| formula | space group | system | method | remark | result |
|---|---|---|---|---|---|
| Mo(110) with 5.4×10¹⁴ cm⁻² Cl adsorbed on the terrace | - | etch step *MoOCl2 + *Cl → MoOCl3(g) (the Mo is an adatom, and takes Cl from the terrace), 1.12 nm² cell | rev-vdW-DF2//r2SCAN+rVV10 | not checked against measurements; a structure isn't fully relaxed | reaction energy (to the adsorbed products, before desorption) 0.26 eV |
| reaction Ir(acac)* + H* → Ir* + Hacac* on Ir(211) | - | Hacac: acetylacetone (enol), acac: acetylacetonate | rev-vdW-DF2 | this method puts whole depositions too far uphill | reaction energy (each species adsorbed separately) 0.44 eV |
| polar orthorhombic (Pca21) ZrO2 with Sn on 12.5% of the cation sites | - | stress-free, one quasi-random Zr28Sn4O64 cell, single domain, axis 1 the long one and 3 along the polarization as counted from fluorite | HSE06 | not checked against measurements | piezoelectric constant e33 -2.27 C/m²; piezoelectric constant e31 -3.67 C/m²; piezoelectric constant e32 -2.34 C/m²; piezoelectric constant e15 -0.53 C/m²; piezoelectric constant e24 0.48 C/m² |
| baddeleyite (ZrO2) | - | defect pair of a H interstitial and a F interstitial, charge -1, spin 1/2, about C1 symmetry, nucleus: Zr with 7 O at 2.06 to 2.28 Å, 3.34 Å from the atom with the most spin | DD-PBE0 on HSE06 geometries | hardly checked against measurements for such a metal; this charge is never the stable one; the orbital term is left out, and may be large; the isotropic part lacks core polarization | axial ⁹¹Zr hyperfine coupling b (A∥ = a + 2b) -1.20 MHz |
| dissociative electron attachment to gas-phase CO(OH)2 yielding HOCO2⁻ + H | - | parent molecule: carbonic acid | PBE0-D3(BJ)//ωB97X-D3(BJ) | not checked against measurements | thermochemical threshold energy at 0 K 1.02 eV |
| interstitial O near the interfaces of the HfO2/SiO2 stack on Si(001) | - | 1.1 Å into the amorphous SiO2 from interface 1, the upper (001) face of Si against SiO2, bonded to 2 Si at charge 0, bonded to 2 Si at charge -2 | HSE06 | one site in one model; its depth differs with its charge; this method missed its lab check | isotropic O-17 hyperfine coupling of the atom with the most spin (charge state -1) -60.8 MHz |
| gas-phase dissociative ionization e⁻ + Hdmap → CH2NMe2⁺ + CH3CHOH + 2 e⁻ | - | parent molecule: 1-dimethylamino-2-propanol | PBE0-D3(BJ)//ωB97X-D3(BJ) | - | thermochemical threshold energy at 0 K 8.80 eV |
| α-cristobalite SiO2(101) with 4.9 single silanols per nm² | - | etch step (*O)3Hf(OH) + HCl(g) → (*O)3HfCl + H2O(g) (HCl replacing OH; Hf in place of the reacting Si atom), 1.63 nm² cell | HSE06-D3(BJ)//r2SCAN+rVV10 | not checked against measurements; a lower adsorbed state, with the proton already passed, may exist | adsorption energy before reaction (negative if bound) -0.53 eV |
| gas-phase reaction AlMe2(OiPr) → AlMe2(OH) + propene | - | - | ωB97M(2)//PBE0-D3(BJ) | not checked against measurements | reaction enthalpy at 298 K 59.0 kJ/mol |
| zinc blende AlAs | - | defect pair of a H interstitial and C substituting for As, in its lowest form at each charge | HSE06 | not checked against measurements | change in formation energy at a hydrostatic volume change of -1.5% (charge 0) -100 meV; change in formation energy at a hydrostatic volume change of +1.5% (charge 0) 93 meV; change in formation energy at -2% biaxial strain in the (001) plane in the most favourable orientation (charge 0) -153 meV; change in formation energy at +2% biaxial strain in the (001) plane in the most favourable orientation (charge 0) 119 meV; change in formation energy at -1% strain under uniaxial stress along [110] in the most favourable orientation (charge 0) -58 meV; change in formation energy at +1% strain under uniaxial stress along [110] in the most favourable orientation (charge 0) 4 meV |
| TaC | #225 | F bound to the Ta vacancy, F next to 5 Ta and 7 C, host C displaced off the lattice sites, including the vacancy's formation, F taken from F2 gas, removed Ta referred to the pure element | RPBE on rescaled r2SCAN geometries | not checked against measurements | solution energy (without zero-point energy) 3.36 eV; solution energy (with zero-point energy from r2SCAN) 3.37 eV |
| Gd in place of Hf paired with a vacancy of O at the 180° domain wall on (010) in polar orthorhombic (Pca21) Hf0.5Zr0.5O2 | - | with the tetragonal pattern reversed and the polar layers in register, which is locally Pbca, cations ordered in planes that alternate along c, charge +1, defect at (0, 0, 0) and (0.25, -0.25, -0.25) of the non-polar parent's cell, 3-fold O site, one defect per 53 Å² of wall | r2SCAN+rVV10 | the defect changes its form as the wall passes | shortest bond of Gd (at its best place at the wall) 2.27 Å; Bader charge of Gd (at its best place at the wall) 2.23 e; shortest bond of Gd (in its preferred domain) 2.27 Å; Bader charge of Gd (in its preferred domain) 2.23 e |
| non-crystalline SiC hydrogenated to 42 at.% H (cell formula Si40C44H60) | - | one HF molecule, at one cell's lowest site, centred 2.22 Å from the nearest atom of the undisturbed glass, closest contact H to H 1.45 Å | rev-vdW-DF2 on r2SCAN+rVV10 geometries | not checked against measurements; the glass is a bond-switching model | solution energy (from the free gas, negative if bound) -0.27 eV |
| Al(C2H5)3Cl(ads) → Al(C2H5)3(ads) + Cl(ads) on IrAl(110) with mixed Al/Ir termination | - | - | RPBE//rev-vdW-DF2 | a bond is so stretched that an adsorbate may be little more than its pieces | activation barrier from the adsorbed reactant 0.24 eV |
| V_O near the interface of m-HfO2 (001) over amorphous SiO2 | - | 1.5 Å into the monoclinic HfO2 from interface 1, at a site bonded to 3 Hf | HSE06 | one site in one model; this method missed its lab check | isotropic Hf-177 hyperfine coupling of the atom with the most spin (charge state +1) 206.6 MHz |
| amorphous phase of In-Ga-Zn-O with 2:1:2 cation stoichiometry | - | O atom (bonded to 1 Ga and 3 Zn; 3.45 Å from the defect) at interstitial H (charge -1; as a hydroxyl; nearest metals Ga at 2.4 Å, Zn at 2.4 Å, Zn at 2.6 Å, Zn at 2.7 Å and Zn at 2.9 Å) | HSE06 on r2SCAN geometries | such values missed their lab check; a learned potential made the glass; metals trap two of the electrons, and in HSE06 such forms are almost never as stable as charge +1; includes a lasting rearrangement of the glass | quadrupole coupling C_Q of ¹⁷O -3.09 MHz |
| Cl on O's site in amorphous In-Zn oxide (In:Zn = 1:2) | - | at an O site originally bonded to Zn at 2.02 Å, Zn at 2.04 Å, In at 2.09 Å, In at 2.16 Å | HSE06 | a learned potential made the glass; not checked against measurements; one site in one model | reaction energy of filling the O vacancy (negative if favourable) (from ½Cl2, charge 0 when empty and +1 when filled, Fermi level at the conduction band minimum) -1.67 eV; reaction energy of filling the O vacancy (negative if favourable) (from ½Cl2, charge +2 when empty and +1 when filled, Fermi level at the conduction band minimum) -1.13 eV |
| wurtzite GaN with 16.7% Mg and 16.7% Zr on the cation sublattice | - | stress-free, one quasi-random Ga32Mg8Zr8N48 cell, single domain | r2SCAN+rVV10 | not checked against measurements | piezoelectric constant e33 1.83 C/m²; piezoelectric constant e31 -0.52 C/m²; piezoelectric constant e15 -0.29 C/m²; piezoelectric constant e31,f of a clamped film -1.36 C/m² |
| Ti-doped antipolar orthorhombic Pbca Hf0.5Zr0.5O2 with 6.25% of the cation sites occupied by Ti | - | clamped to the polar phase's (001) plane at 0% biaxial strain, in its own lowest orientation, one quasi-random Hf15Zr15Ti2O64 cell | LDA | not checked against measurements | calculated band gap (counting any defect levels) 3.07 eV |
| Si(100)-(2×1), with one H on each dimer atom | - | reaction Si-H* + MoO2Cl2 → Si-MoO2Cl* + HCl at a full inhibitor layer of butylphosphonic acid (bound by BuPO3H2 + H* → PC4H10O3* + H2; 5.1 per nm²), 1.18 nm² cell, gas at 10 Pa | transition-state theory on rev-vdW-DF2//r2SCAN+rVV10 | not checked against measurements; from a constrained structure, not a true saddle; other bonds change too; the final products' energy is unknown; with estimated vibrations | log10 of the net rate per site in s⁻¹, ignoring competing reactions (250 °C) -42.5; log10 of the net rate per site in s⁻¹, ignoring competing reactions (400 °C) -32.9; log10 of the net rate per site in s⁻¹, ignoring competing reactions (550 °C) -26.8 |
| alpha-Al2O3 | R-3c | C on O's site next to Ge on Al's site, charge -1, C1 symmetry, atom: the defect's C, with 1 Ge and 3 Al as neighbours | r2SCAN | - | single-atom (Einstein) wavenumber (stiffest axis, with all other atoms held) 1028 cm-1; single-atom (Einstein) wavenumber (middle axis, with all other atoms held) 876 cm-1; single-atom (Einstein) wavenumber (softest axis, with all other atoms held) 608 cm-1 |
| ZnGaInO4 | #10 | P substituting for O, Ga and Zn ordered in rows, charge -1, Cs symmetry, atom: the defect's P, with 1 Zn and 3 In as neighbours | r2SCAN | the structure may be metastable in r2SCAN | on-site force constant (stiffest axis, with all other atoms held) 27.7 eV/Å²; on-site force constant (middle axis, with all other atoms held) 14.0 eV/Å²; on-site force constant (softest axis, with all other atoms held) 12.7 eV/Å² |
| the gas-phase dissociative electron attachment e⁻ + triaz → (CH3)2CHNN + NiPr⁻ | - | parent molecule: the neutral radical of the 1,3-diisopropyltriazenido ligand | r2SCAN-D4//ωB97X-D3(BJ) | not checked against measurements | thermochemical threshold energy at 0 K 1.49 eV |
| amorphous In-Zn-O with In:Zn = 1:5 | - | Zn atom (bonded to 4 O; to 5 O without the defect; 2.03 Å from the defect) at an O vacancy holding one H (charge +1; as H on metal; the missing O was bonded to 4 Zn; nearest metals Zn at 2.0 Å, Zn at 2.1 Å, Zn at 2.2 Å, Zn at 2.6 Å and Zn at 3.6 Å) | r2SCAN | such values missed their lab check; a learned potential made the glass; includes a lasting rearrangement of the glass | quadrupole coupling C_Q of ⁶⁷Zn 14.5 MHz; field-gradient asymmetry η 0.87 |
| the gas-phase dissociative electron attachment e⁻ + WH2F4 → WHF4⁻ + H | - | - | PBE0-D3(BJ)//ωB97X-D3(BJ) | not checked against measurements | thermochemical threshold energy at 0 K -0.18 eV |
| amorphous In-Zn-O with In:Zn = 1:1 | - | hydroxyl's H at interstitial H (charge +1) | LAK on r2SCAN geometries | such values missed their lab check, which had only other elements; a learned potential made the glass; some sites aren't minima in HSE06; most sites include a lasting rearrangement of the glass | size of the quadrupole coupling C_Q of ²H (mean over the 3 sites where its O is bonded to 1 In and 2 Zn) 0.254 MHz; size of the quadrupole coupling C_Q of ²H (mean over the 3 sites where its O is bonded to 3 Zn) 0.188 MHz |
| the reaction cyclo[C(CC)CCC(CH)CHCH]* → cyclo[C(C)CCC(CC)CHCH]* + H* on Ru(10-15) | - | - | harmonic transition-state theory on r2SCAN+rVV10//rev-vdW-DF2 | the same calculation in rev-vdW-DF2 missed its lab check on barriers | log10 of the forward rate constant in s⁻¹ (200 °C) 6.0; log10 of the forward rate constant in s⁻¹ (300 °C) 7.3; log10 of the forward rate constant in s⁻¹ (400 °C) 8.2; log10 of the backward rate constant in s⁻¹ (300 °C, per site at unit coverages) 6.9 |
| clean W(110) | - | C atom (in C2H6N; bonded to 3 H and N; one of 2 alike) of reacted Ta(NMe2)5 (split into C8H24N4Ta (on W) and C2H6N (on W)), coverage 0.88 per nm² | RPBE ΔSCF on r2SCAN+rVV10 geometries | not checked against measurements; other products may be lower | core-level C 1s binding-energy shift (relative to C bonded to 3 H and N in gaseous Ta(NMe2)5, after adding the adsorbate-free surface's work function) -0.54 eV |
| surface reaction SiN(CH3)2* + H* → HN(CH3)2* + Si* on the Si-terminated Mo5Si3(110) surface | - | - | rev-vdW-DF2 | not checked against measurements | reaction energy (each species adsorbed separately) 0.83 eV |
| oxygen interstitial in an asymmetric Σ27 CSL boundary of fcc rhodium, misorientation angle 35.4°, boundary planes (1 -4 1)/(-11 -4 5) | - | site ranked 3 of 146 from the most stable by a learned potential, 1.09 solute atoms per nm² | LAK + Landauer transport | the same calculation in r2SCAN missed its lab check on pure metals' clean boundaries | specific resistance added to the clean boundary's 0.023 fΩ m²; specific resistance 0.455 fΩ m²; mean electron reflection probability (incident from the (1 -4 1) grain) 52.2 %; mean electron reflection probability (incident from the (-11 -4 5) grain) 51.8 %; Landauer conductance per area 1.142 ×10¹⁵ S/m² |
| amorphous gallium zinc oxide (Ga:Zn = 1:5 in atomic ratio) with interstitial oxygen | - | at a site where it rests at charge 0 as a peroxide ion, with O bonded to Zn at 2.01 Å, Zn at 2.05 Å, Zn at 2.08 Å, and O bonded to Zn at 2.00 Å, Zn at 2.14 Å | r2SCAN | a learned potential made the glass; not checked against measurements, and a related check on crystals missed; a single hole may be bound too weakly; one site in one model; includes a lasting rearrangement of the glass; a lower form of another sort isn't counted | effective correlation energy U -0.68 eV |
| clean Ta(110) | - | ordered monolayer of the phosphonic acid C8H19O3P (R-PO(OH)2 → RPO3H* + ½ H2, R = octyl), 4.35 molecules per nm², 1 per cell | rev-vdW-DF2 | not checked against measurements | reaction energy per molecule (from the uncoated surface and the gas, negative if favourable) -3.64 eV; reaction energy per area (from the uncoated surface and the gas, negative if favourable) -15.8 eV/nm²; work function of the uncoated surface 4.98 eV |